Computed values

- amorphous In-Ga-Zn oxide (In:Ga:Zn = 4:1:1), O atom (bonded to 3 In and 1 Zn at 1.87 to 2.44 Å), defect-free, quenched sample 1: r²SCAN with semicore states (remark: such values missed their lab check; a learned potential made the glass) electric quadrupole coupling constant C_Q of the O-17 nucleus 2.60 MHz